Calculated properties

Compound & Symmetry & Case & Functional & Remark & Result \\
\hline
Ta3Au & P4/mmm & - & DFT (PBEsol) & - & N(E) within ~0.2 eV of E_F 0.903 states/eV per atom; mean Fermi velocity ⟨v_F⟩ 3.684 10⁵ m/s \\
Sn3Se4 & C2/m & (001) surface, 18.6 Å film & vdW-DF2 & - & N(E) within ~0.2 eV of E_F 0.446 states/eV per atom \\
LaRhSn3 & I4mm & neutral interstitial B atom (B_{i}), 25-atom host supercell, chemical potentials taken from the elemental phases & DFT (PBEsol) & - & E_form 1.93 eV \\
BaInTaO5 & - & thin film exposing the (110) face, thickness ≈ 11 Å, indices referred to the ordered cell, Ra substituted for the outermost Ba & r2SCAN meta-GGA & - & E_vac − E_VBM 5.34 eV \\
ScCoP & Pnma & (010) surface, 9.3 Å film & r2SCAN meta-GGA & - & electron work function 3.92 eV \\
Y2CF2 (11-20) & P-3m1 & t_film = 9.1 Å & WC & - & E_vac − E_CBM 1.66 eV \\
InAl3As2Sb2 & R3m & - & DFT (PBEsol) & - & calculated band gap E_g 0.38 eV \\
TiHf2NbC4 (11-20) & R3m & t_film = 4.8 Å & HSEsol & doubtful: it includes the strain energy of another functional's geometry & surface energy γ 4.11 J/m^2 \\
Ca2Zn3In & Cm & - & MACE-MPA-0 (machine-learned potential) & without LO-TO splitting & highest optical phonon frequency at Γ 164 1/cm \\
Sr2Ni4SnSb3 & P-4m2 & neutral Ni on the Sb site (NiSb) (4-fold site), supercell size: 30 atoms & r2SCAN+rVV10 & - & N(E) within ~0.4 eV of E_F 0.648 states/eV per atom \\
NaSr3Sb2H & Immm & - & DFT-LDA & - & calculated smallest valence-to-conduction band gap at the same k-point 1.050 eV \\
cubic perovskite SrSiO3 & - & Ge atom occupying a Si lattice site (GeSi), on 1 of 8 sublattice sites & HSE06 hybrid DFT & doubtful: it includes the strain energy of another functional's geometry & energy of substitution 2.85 eV \\